Simulation summary

Compound & Symmetry & Method & Heat of formation [eV per atom] \\
\hline
tetragonal Be₄CdTe₅ & I-4m2 & r²SCAN+rVV10 & -0.44 \\
Tl2CuCdScTe4 & Cm & DFT-r2SCAN & -0.68 \\
orthorhombic FeSrLiAs₂ & Cccm & DFT-r2SCAN & -0.83 \\
trigonal ZnSi₃₆C₃₆ & P-3m1 & DFT-HSE06 & -0.25 \\
tetragonal Y₃Ge₆N₁₁ & P4bm & r²SCANh & -0.68 \\
NaAgAl3Si & P4/nmm & DFT-r2SCAN & -0.07 \\
triclinic ordered K₂Te₁.₅S₁.₅ & P1 & r²SCAN+rVV10 & -0.93 \\
Pt(SO4)2 & C2/m & r²SCAN+rVV10 & -1.07 \\
Hf2CoCuSn2 & I-42d & DFT-r2SCAN & -0.45 \\
tetragonal Hf₂As₃ & P4/nmm & r²SCAN+rVV10 & -0.95 \\
rhombohedral W₃Li₄O₈ & R3m & DFT-PBEsol & -2.11 \\
orthorhombic Th₂BiLa₂O₃NTe & Pmm2 & DFT-HSE06 & -2.70 \\
monoclinic Nb₄Ca₃NaO₁₂ & Pm & DFT-r2SCAN & -3.00 \\
Ag4NiCo2MnO8 & P312 & r²SCAN+U & -1.05 \\
TlPbCuSiO4 & Pc & r²SCAN+U & -1.77 \\
tetragonal ordered In₀.₂Al₀.₈P & I-4 & DFT-HSE06 & -0.66 \\